When Ta substituting for V in ZrV4Mo in F-43m (1 in 16) is calculated with DFT-PBEsol, the density of states N(E) averaged over approximately E_F ± 0.4 eV is 1.234 states/eV per atom.